Simulation summary

- RbCrSe₂ (space group P3̄m1): DFT (r2SCAN) net magnetic moment μ 0.75 μB/atom
- VOF (space group Pnma): HISS net magnetic moment μ 0.67 μB/atom
- YCrO₃ (space group Pnma): DFT-PBEsol (remark: not the ground state) net magnetic moment μ 0.60 μB/atom
- ErZn₂ (space group Imma): DFT-PBEsol net magnetic moment μ 0.86 μB/atom